| compound | space group | method | Voigt–Reuss–Hill shear modulus [GPa] | E_Hill [GPa] | polycrystalline Poisson's ratio ν (Hill average) | longitudinal wave speed c_L in a polycrystal [km/s] | aggregate shear-wave velocity V_S [km/s] | elastic Debye temperature θ_D [K] |
|---|---|---|---|---|---|---|---|---|
| S2 Se2 Ti1 Zn2 | Fmm2, No. 42 | PET-OMat-S (machine-learned potential) | 16.84 | 43.20 | 0.283 | 3.760 | 2.069 | 237.5 |
| CrB-type TaB | - | PET-OMAD-S (machine-learned potential) | 198.7 | 477.4 | 0.201 | 6.091 | 3.725 | 548.6 |